Q: What does r²SCAN give for the (0 0 1) surface of monoclinic BiLuO4 (space group P2_1/c, no. 14) (7.6 Å thin film)?
A: The E_vac − E_VBM is 6.50 eV.

Q: What does r²SCAN give for In substituting for Al in a sheet of AlAsSiS (1 in 12) (remark: doubtful)?
A: The E_vac − E_VBM is 6.05 eV.

Task: estimate the HSE result for the (0 1 0) surface of monoclinic BiS6Sc3 (space group P2_1/m, no. 11) (3.8 Å thin film).
Answer: E_vac − E_VBM 6.84 eV

Q: What does HSE give for the (11-20) surface of rhombohedral BrCa4IN2 (space group R-3m, no. 166) (9.3 Å thin film)?
A: The E_vac − E_VBM is 3.88 eV.

Q: What does HSEsol give for the (11-20) surface of trigonal Cl6GeScTl (space group P312, no. 149) (13.4 Å thin film)?
A: The E_vac − E_VBM is 7.41 eV.

Task: estimate the PBEsol+D3 result for the (1 1 0) surface of tetragonal Al2GeTe (space group I-42d, no. 122) (10.5 Å thin film).
Answer: E_vac − E_VBM 4.81 eV

Task: estimate the HSEsol result for the (0 0 1) surface of triclinic HgS2Sn (space group P-1, no. 2) (9.2 Å thin film).
Answer: E_vac − E_VBM 6.37 eV

Q: What does HSE give for the (0 1 0) surface of monoclinic CdHgMg2Se4 (space group Cm, no. 8) (10.7 Å thin film)?
A: The E_vac − E_VBM is 6.41 eV.

Q: What does r2SCAN+D3(BJ) give for the (11-20) surface of rhombohedral AsGaInN (space group R3m, no. 160) (3.7 Å thin film)?
A: The E_vac − E_VBM is 5.48 eV.

Q: What does PBEsol+D3(BJ) give for a Ga substitutional on In (site 1 of 4) in a sheet of In4SSe3 (doped with 6.25% gallium)?
A: The E_vac − E_VBM is 6.00 eV.

Q: What does MS-B86bl give for the (0 0 1) surface of orthorhombic CaGeMg (space group Pnma, no. 62) (4.1 Å thin film)?
A: The E_vac − E_VBM is 2.47 eV.

Q: What does r²SCAN give for the (10-10) surface of trigonal AlO3Si (space group P-31m, no. 162) (16.4 Å thin film)?
A: The E_vac − E_VBM is 6.11 eV.